N_O in a-InGaZnO4, on the oxygen site formerly bound to zinc at 1.97 Å, gallium at 2.01 Å and indium at 2.11 and 2.54 Å by HSE06 (relaxed in HSE06) (remark: a learned potential made the glass; not checked against measurements, and a related check on crystals missed; one site in one model) -> ΔE_rxn of O vacancy filling (½N2 reference, charge 0 → -1, EF = EC, negative when favored) 0.65 eV, ΔE_rxn of O vacancy filling (½N2 reference, charge +2 → -1, EF = EC, negative when favored) 0.14 eV
one Cl atom replacing one O atom in amorphous In-Zn oxide (In:Zn atomic ratio 2:1), in place of an O atom that was bonded to four In atoms at 2.05, 2.10, 2.20 and 2.34 Å by HSE06 (relaxed in HSE06) (remark: a learned potential made the glass; not checked against measurements; one site in one model; includes a lasting rearrangement of the glass) -> ΔE_rxn of O vacancy filling (½Cl2 reference, charge 0 → +1, EF = EC, negative when favored) -2.00 eV, ΔE_rxn of O vacancy filling (½Cl2 reference, charge +2 → +1, EF = EC, negative when favored) -0.44 eV
one N atom replacing one O atom in amorphous Ga-Zn oxide (Ga:Zn atomic ratio 1:5), O site, original bond lengths 1.81 Å (Ga), 1.86 Å (Zn), 1.92 Å (Zn) by HISS (remark: a learned potential made the glass; not checked against measurements, and a related check on crystals missed; one site in one model) -> ΔE_rxn of O vacancy filling (½N2 reference, charge 0 → -1, EF = EC, negative when favored) 0.06 eV, ΔE_rxn of O vacancy filling (½N2 reference, charge +2 → -1, EF = EC, negative when favored) -0.58 eV
F_O defect in a-In-Ga-Zn-O with a cation ratio of In:Ga:Zn = 10:1:1, O site, first coordination shell in the undefected structure: 3 In at 2.01, 2.12, 2.14 Å by r²SCAN (remark: a learned potential made the glass; not checked against measurements; one site in one model) -> ΔE_rxn of O vacancy filling (½F2 reference, charge 0 → +1, EF = EC, negative when favored) -4.41 eV, ΔE_rxn of O vacancy filling (½F2 reference, charge +2 → +1, EF = EC, negative when favored) -4.30 eV
F_O defect in a-In-Ga-Zn-O with a cation ratio of In:Ga:Zn = 2:1:1, O site with Zn–O = 1.98 Å and In–O = 2.07, 2.15, 2.28 Å before defect formation by HISS (remark: a learned potential made the glass; not checked against measurements; one site in one model) -> ΔE_rxn of O vacancy filling (½F2 reference, charge 0 → +1, EF = EC, negative when favored) -4.16 eV, ΔE_rxn of O vacancy filling (½F2 reference, charge +2 → +1, EF = EC, negative when favored) -5.07 eV
F on O's site in amorphous In-Ga-Zn oxide (In:Ga:Zn = 5:1:6), at an O site originally bonded to Zn at 2.02 Å, In at 2.14 Å, Zn at 2.24 Å, In at 2.36 Å by HSE06 (relaxed in HSE06) (remark: a learned potential made the glass; not checked against measurements; one site in one model) -> ΔE_rxn of O vacancy filling (½F2 reference, charge 0 → +1, EF = EC, negative when favored) -4.38 eV, ΔE_rxn of O vacancy filling (½F2 reference, charge +2 → +1, EF = EC, negative when favored) -4.24 eV
F on O's site in amorphous In-Ga-Zn oxide (In:Ga:Zn = 3:1:1), at an O site originally bonded to Ga at 1.85 Å, Ga at 1.95 Å, In at 2.16 Å by HSE06 (relaxed in HSE06) (remark: a learned potential made the glass; not checked against measurements; one site in one model) -> ΔE_rxn of O vacancy filling (½F2 reference, charge 0 → +1, EF = EC, negative when favored) -5.58 eV, ΔE_rxn of O vacancy filling (½F2 reference, charge +2 → +1, EF = EC, negative when favored) -3.25 eV
N_O defect in a-In-Ga-Zn-O with a cation ratio of In:Ga:Zn = 4:1:1, O site, original bond lengths 1.82 Å (Ga), 2.11 Å (In), 2.17 Å (In) by HISS (remark: a learned potential made the glass; not checked against measurements, and a related check on crystals missed; one site in one model) -> ΔE_rxn of O vacancy filling (½N2 reference, charge 0 → -1, EF = EC, negative when favored) 0.52 eV, ΔE_rxn of O vacancy filling (½N2 reference, charge +2 → -1, EF = EC, negative when favored) 0.57 eV
Cl on O's site in amorphous In-Zn oxide (In:Zn = 1:3), at an O site originally bonded to Zn at 1.95 Å, Zn at 1.98 Å, Zn at 2.01 Å, In at 2.22 Å by HISS (remark: a learned potential made the glass; not checked against measurements; one site in one model) -> ΔE_rxn of O vacancy filling (½Cl2 reference, charge 0 → +1, EF = EC, negative when favored) -2.21 eV, ΔE_rxn of O vacancy filling (½Cl2 reference, charge +2 → +1, EF = EC, negative when favored) -3.92 eV
one Cl atom replacing one O atom in amorphous In-Ga oxide (In:Ga atomic ratio 1:2), O site, first coordination shell in the undefected structure: 3 Ga at 1.87, 1.88, 2.04 Å by HSE06 (relaxed in HSE06) (remark: a learned potential made the glass; not checked against measurements; one site in one model) -> ΔE_rxn of O vacancy filling (½Cl2 reference, charge 0 → +1, EF = EC, negative when favored) -1.79 eV, ΔE_rxn of O vacancy filling (½Cl2 reference, charge +2 → +1, EF = EC, negative when favored) -1.56 eV